{"compound": "Ge", "space_group": "Fd-3m, cubic", "system": "(111)[11-2] shear loading, all other σ_ij = 0", "method": "PBEsol", "Cauchy shear stress τ under 1.4% shear deformation [GPa]": 0.57, "Cauchy shear stress τ under 3.5% shear deformation [GPa]": 1.36, "Cauchy shear stress τ under 7% shear deformation [GPa]": 2.54, "Cauchy shear stress τ under 10.5% shear deformation [GPa]": 3.47, "Cauchy shear stress τ under 14% shear deformation [GPa]": 4.09, "Cauchy shear stress τ under 17.5% shear deformation [GPa]": 4.48}
{"compound": "polar orthorhombic (Pca21) ZrO2 with Ni on 3.12% of the cation sites and compensating vacancies on 1.56% of the O sites", "system": "zero stress, one Zr31NiO63 SQS supercell, coherent switching, oxygen moving across the cation planes, Pbcm pathway", "method": "r2SCAN+rVV10", "remark": "this method missed its lab check; real films switch at far lower fields", "theoretical intrinsic coercivity from the steepest slope of the polarization-reversal path, forward [MV/cm]": 13.5, "intrinsic coercive field from the maximum slope of the switching path, backward [MV/cm]": 13.5}
{"compound": "the reaction Al(CH3)Cl2* → Al(CH3)Cl* + Cl* on Al-terminated γ-TiAl(110)", "method": "harmonic transition-state theory on rev-vdW-DF2", "remark": "this method missed its lab check on barriers", "log10(k_f/s⁻¹) at 200 °C": 10.7, "log10(k_f/s⁻¹) at 300 °C": 11.1, "log10(k_f/s⁻¹) at 400 °C": 11.4, "300 °C reverse rate constant per site at unit coverages, log10(k/s⁻¹)": 12.2, "reactive sticking coefficient at 300 °C (log10)": 0.0}
{"compound": "α-Al2O3", "system": "germanium-vacancy pair (Ge_Al–V_O), charge -2, spin 1/2, about C1 symmetry, nucleus: Al with 5 O at 1.84 to 2.03 Å, 2.68 Å from the atom with the most spin", "method": "r2SCAN on HSE06 geometries", "remark": "the isotropic part lacks core polarization", "²⁷Al Fermi contact coupling A_iso [MHz]": 70.7, "²⁷Al anisotropic hyperfine constant b (A∥ = a + 2b) [MHz]": 5.59}
{"compound": "gas-phase reaction AlH2(MeCp) → AlH + cyclo[C(CH3)CHCH2CHCH]", "method": "RPBE//PBE0-D3(BJ)", "remark": "not checked against measurements", "enthalpy of reaction at 298 K [kJ/mol]": 170.3}
{"compound": "polar orthorhombic (Pca21) ZrO2 with La on 6.25% of the cation sites and compensating vacancies on 1.56% of the O sites", "system": "(111) thin film under +1% epitaxial strain, equal biaxial, one Zr30La2O63 SQS supercell, single-domain, Cartesian 1 along the longest lattice vector of the polar cell, 3 along +P with fluorite as the zero of polarization", "method": "LDA", "remark": "not checked against measurements", "stiffness tensor element c11 [GPa]": 344, "stiffness tensor element c22 [GPa]": 357, "stiffness tensor element c33 [GPa]": 353, "stiffness tensor element c23 [GPa]": 123, "stiffness tensor element c13 [GPa]": 113, "stiffness tensor element c12 [GPa]": 138}
{"compound": "gas-phase dissociative electron attachment e⁻ + Si(NMe2)3(OiPr) → Si(NMe2)3⁻ + OiPr", "method": "ωB97M-V//ωB97X-D3(BJ)", "remark": "not checked against measurements", "thermochemical threshold E_th(0 K) [eV]": 4.22}
{"compound": "wurtzite GaN", "space_group": "P63mc, hexagonal", "system": "arsenic substitutional on gallium, q = +2, defect density 1×10²⁰ cm⁻³, without phonon-carrier scattering", "method": "PBEsol (partly with r2SCAN force constants) + T-matrix and Boltzmann transport", "remark": "the same calculation in r2SCAN missed its lab check on dopants that give free carriers", "average phonon-defect scattering rate at 1 THz due to the mass difference only [ns⁻¹]": 0.00028, "average phonon-defect scattering rate at 1.5 THz due to the mass difference only [ns⁻¹]": 0.0015, "average phonon-defect scattering rate at 2 THz due to the mass difference only [ns⁻¹]": 0.0050, "average phonon-defect scattering rate at 3 THz due to the mass difference only [ns⁻¹]": 0.034, "average phonon-defect scattering rate at 4 THz due to the mass difference only [ns⁻¹]": 0.24, "average phonon-defect scattering rate at 6 THz due to the mass difference only [ns⁻¹]": 0.68}
{"compound": "oxygen vacancy near the Si4O5N2/Si(001) interface", "system": "2.7 Å into the amorphous Si4O5N2 from interface 2, site bonded to 2 Si, E_F at the VBM of Si, vs. O2 molecules", "method": "HISS", "remark": "one site in one model; not checked against measurements", "ΔE_f, charge state +1 [eV]": 6.64, "ΔE_f, charge state 0 [eV]": 6.37}
{"compound": "V2N (vanadium nitride)", "space_group": "P-31m, trigonal", "system": "ruthenium substitutional on nitrogen, energetically preferred site among the inequivalent ones", "method": "PBEsol on r2SCAN geometries", "remark": "not checked against measurements", "E_sol(Ru) vs. bulk Ru and N2 [eV]": 6.99}
{"compound": "the gas-phase dissociation Hf(SiH3)(OMe)3⁻ → Hf(SiH3)(OMe)2⁻ + OCH3", "method": "ωB97M-V//ωB97X-D3(BJ)", "remark": "not checked against measurements; the ion is at best metastable; a dipole-bound anion wouldn't show in this basis", "ΔE_diss(0 K) [eV]": 4.65}
{"compound": "clean (110) facet of Mo", "system": "bis(tert-butylimido)bis(dimethylamido)molybdenum adsorbed on a full inhibitor layer of acetic acid (bound by AcOH → C2H3O* + O* + ½ H2; 3.9 per nm²), less one molecule per cell,, surface cell area 1.54 nm², p = 10 Pa", "method": "transition-state theory on optB88-vdW//r2SCAN+rVV10", "remark": "not checked against measurements; with estimated vibrations", "common logarithm of the fraction of sites occupied by the intact molecule at equilibrium at 250 °C, disregarding reactions": -2.8}